According to r2SCAN+SOC, VRh2Ga(110) (#123) (film 5.9 angstroms in thickness) has a density of states within about 0.2 eV of the Fermi level of 0.806 states/eV per atom.

At the WC level, pyrite-type SiN2 shows a theoretical smallest direct gap of 5.883 eV.

According to HSE12s, Ba2NbN3 (#15) has a theoretical smallest direct gap of 3.002 eV.

According to HSE06, a neutral S vacancy (site 4 of 4) in a sheet of Hf3PtS8 (36-atom cell) has a theoretical widest gap near the Fermi level of 2.076 eV and a theoretical gap between filled and empty levels of 2.076 eV.

According to SevenNet-0 (machine-learned potential), ordered Ga0.5Al0.5Sb0.5P0.5 (#6) has a volume of 25 Å³ per atom.

According to rVV10, a Sn dopant on a Bi site (Sn(Bi)) in BiSeI (#11) (25% Sn doping) has a theoretical widest gap near the Fermi level of 0.590 eV and a theoretical gap between filled and empty levels of 0.000 eV. In experiments on undoped BiSeI (Pnma), the optical gap is 1.28 eV (optical absorption).

According to r2SCAN, a neutral Sr interstitial in SrMg2Ti2O7 (Imm2) (24-atom cell) (remark: doubtful: the moment doesn't fit the electron count, so bands are partly filled on this k-mesh) has a net spin moment of the cell of 1.25 μB and a largest spin moment on one atom of 0.344 μB.

According to rMS-RPBEl, Ru substituting for Fe in NbFeSe2 (P21/c) (1 in 8) has a density of states within about 0.4 eV of the Fermi level of 0.446 states/eV per atom, a spin polarisation near the Fermi level of -12.24 %, a net spin moment of the cell of 14.26 μB and a largest spin moment on one atom of 2.620 μB.

According to r2SCAN, Pt9Sn2Bi (#123) has a density of states within about 0.4 eV of the Fermi level of 0.461 states/eV per atom.

At the LDA level, a P dopant on a Sb site (P(Sb)) in SrYSb (#139) (25% P doping) shows a density of states within about 0.4 eV of the Fermi level of 1.030 states/eV per atom.

According to SevenNet-l3i5 (machine-learned potential), a neutral Cd-site vacancy (V(Cd)) in ThCdNAs (#166) (32 atoms per supercell, pure elements as reference) has a defect formation energy of 0.2 eV.

At the PBEsol level, Ta2Ti3NbMo10 (#38) shows an energy of formation of -0.1 eV per atom.

According to HISS, the (010) surface of HfTiSi2O8 (Immm) (9.4 Å film) has an ionization potential of 9.3 eV.

According to PBEsol, FeCoSb4 (#10) has a lattice constant a of 5.674 Å, a lattice constant b of 3.221 Å and a lattice constant c of 6.390 Å.

According to HSE06, a neutral Tc-on-Li antisite in LiCa2TcH6 (Fm-3m) (40-atom cell) has a mean outward shift of the defect site's first shell of neighbours of -0.046 Å and a largest shift of a host atom of 0.046 Å.

According to PBEsol+DMFT, a Mn dopant on a Fe site (Mn(Fe)) (next to 3 Co, 6 Fe and 3 Ni) in Fe2Co5Ni3 (#156) (16.7% Mn doping) has a largest lasting moment of a d shell in the paramagnet of 1.248 μB and a largest instantaneous moment of a d shell of 2.419 μB.

According to PBEsol, Sc2Fe2CSn2(010) (#12) (film 6.7 angstroms in thickness) has a density of states within about 0.2 eV of the Fermi level of 0.779 states/eV per atom, a spin polarisation near the Fermi level of -12.88 % and a largest spin moment on one atom of 1.302 μB.

According to PET-MAD-S 1.6 (machine-learned potential), Ba4NaAgLi2Te4F4 (#121) has a volume of 26 Å³ per atom.

According to HSE06, K2SnTeO6 (R3) has a theoretical widest gap near the Fermi level of 4.440 eV and a theoretical gap between filled and empty levels of 4.440 eV.

According to PBEsol, Zr substituting for Sc in ScCu2O4 (C2/c) (1 in 4) (remark: doubtful: it relaxed to a cell whose proportions differ from the given one's by over 8%) has a density of states within about 0.4 eV of the Fermi level of 0.396 states/eV per atom, a spin polarisation near the Fermi level of 30.57 %, a net spin moment of the cell of 4.434 μB and a largest spin moment on one atom of 0.351 μB.

At the r2SCAN level, the neutral Sc self-interstitial (Sc(i)) in Sc8FeCu2 (#12) (33-atom simulation cell) shows a density of states within about 0.4 eV of the Fermi level of 0.749 states/eV per atom.

At the PBEsol level, WPd8(110) (#139) (film 17.4 angstroms in thickness) shows a theoretical band gap of 0.0 eV.

At the HSE06 level, IrInO4(001) (#13) (film 5.3 angstroms in thickness) (remark: doubtful) shows a theoretical band gap of 1.0 eV.

At the PBEsol level, LaIr2Ge2(100) (#129) (film 6.4 angstroms in thickness) shows a work function of 4.0 eV.